Calculated properties

According to r²SCAN, the Mn3N(010) surface (space group Cmmm) has a work function of 3.6 eV.
According to r2SCAN+rVV10, the LuLa4ON4(100) surface (space group C2/m) has a work function of 2.6 eV.
According to r²SCAN, the (10-10) surface of AcGe3 (space group P63/mmc) has a work function of 2.5 eV.
According to r²SCAN, the NiFe3Zr2(01-15) surface (space group R-3m) has a work function of 3.8 eV.
According to r²SCAN, the Cu2Y4Te3(01-12) surface (space group P-3m1) has a work function of 3.1 eV.
According to r²SCAN, the (210) surface of Ir3PdSi2 (space group P-4m2) has a work function of 5.0 eV.
At the PBEsol level, the CuBaGe(10-11) surface (space group P6_3/mmc) shows a work function of 3.0 eV.
At the r2SCAN+rVV10 level, the Ca3Sr2As3(0001) surface (space group P6_3/mcm) shows a work function of 1.6 eV.
According to PBEsol, the (100) surface of Hf4TaN4H (space group I4/m) has a work function of 2.8 eV.
According to r²SCAN, the (100) surface of BaAcCu4 (space group C2/m) has a work function of 2.8 eV.
At the r2SCAN+rVV10 level, the GeTe3(11-20) surface (space group P-3m1) shows a work function of 4.7 eV.
According to r²SCAN, the NiAs-type RhTe(10-10) surface has a work function of 4.7 eV.
At the r²SCAN level, the Ga2Zr(10-10) surface (space group P6_3/mmc) shows a work function of 3.9 eV.
At the r²SCAN level, the (001) surface of Nb2Ni8TlSb2 (space group I4/mmm) (no spin) shows a work function of 3.0 eV.
According to r²SCAN, the (001) surface of NaFePt2 (space group Pnma) has a work function of 3.8 eV.
At the r²SCAN level, the Sn2Zr2SbTe(001) surface (space group P4/nmm) shows a work function of 4.7 eV.
At the r2SCAN+rVV10 level, the Pt9As8(211) surface (space group Fm-3m) shows a work function of 4.9 eV.
At the r²SCAN level, the AlRu4TiSi2(111) surface (space group P4/mmm) shows a work function of 4.5 eV.
According to r²SCAN, the Hf8N(011) surface (space group Pnnm) has a work function of 3.6 eV.
According to r2SCAN+rVV10, the SnRh2As(210) surface (space group P2_1/c) has a work function of 4.8 eV.
According to r²SCAN, the Hf5As4(120) surface (space group I4/m) has a work function of 3.9 eV.
At the r²SCAN level, the Au2Pd(0001) surface (space group P-3m1) shows a work function of 5.1 eV.
According to r²SCAN, the (0001) surface of Ra3Pd2 (space group P63/mmc) has a work function of 2.2 eV.
At the r²SCAN level, the GaReW2(001) surface (space group P4/nmm) shows a work function of 3.6 eV.
According to r2SCAN+rVV10, the FeErHoB6(041) surface (space group Pbam) (non-spin-polarized) has a work function of 3.9 eV.
According to r²SCAN, the Ni2La2Se(10-17) surface (space group R-3m) has a work function of 3.0 eV.
According to r2SCAN+rVV10, the D019 Mg0.25Cd0.75(10-10) surface (space group P6_3/mmc) has a work function of 4.1 eV.
According to r²SCAN, the Hf3Lu2(100) surface (space group Cmcm) has a work function of 3.0 eV.
At the r2SCAN+rVV10 level, the AlB2-type MgB2(11-22) surface shows a work function of 3.9 eV.
At the r²SCAN level, the Hf2CaN3(103) surface (space group Fddd) shows a work function of 1.7 eV.
According to r²SCAN, the (101) surface of CoGaAl (space group Pnma) (no spin) has a work function of 4.1 eV.
At the r²SCAN level, the PtCoP(101) surface (space group P4/nmm) (non-spin-polarized) shows a work function of 5.0 eV.